{"compound": "Ba3Cu2Sb4", "space_group": "C2/m", "method": "r2SCAN+rVV10", "number of electrons in occupied 5p states per Sb atom": 4.3, "mean energy of the filled antimony 5p states measured from the Fermi level [eV]": -2.63}